Computed values

Sr2LaTaO6 in R-3, at the lattice parameters of Ba2LaTaO6 by B3LYP → calculated band gap 5.40 eV
VW in Amm2 by DFT-LDA (remark: doubtful) → density of electronic states g(E) within roughly 0.2 eV on either side of the Fermi level 0.930 states/eV per atom
AuAg in Pmmn by PET-OMAD-S (machine-learned potential) → ΔH_f -0.03 eV per atom; vs measured: Ag0.5Au0.5 (alloy, Fm-3m): formation enthalpy -0.95 kcal/mol, or -0.0412 eV/atom (solid solution)
Y2AgAuS4 in Pm by DFT (PBEsol) → calculated band gap 1.38 eV
Sc2InGa3N6 in P-3m1 by GAM → volume 11.1 Å^3/atom
MgCrF6 in R-3 by DFT (PBEsol) → lowest zone-center optical phonon frequency (negative if imaginary) 79.41 cm-1
Hf2TiSe4Te2 in P3m1 by rVV10 → bulk modulus 33 GPa
YSc3As3S in Amm2 by DFT-LDA → density of electronic states g(E) within roughly 0.4 eV on either side of the Fermi level 0.266 states/eV per atom
In2AlNAs2 in I-4m2 by r²SCAN+SOC → volume 21.8 Å^3/atom
KTlPbI4 in Cm by hybrid DFT (HSE06) → calculated band gap 3.05 eV
Cu2In in Cmcm, +1.5% biaxial strain parallel to (001) by CHGNet 0.3.0 (machine-learned potential) → volume 16.0 Å^3/atom
Li4NI in R-3m by DD-RSH-CAM → calculated E_g^dir 3.433 eV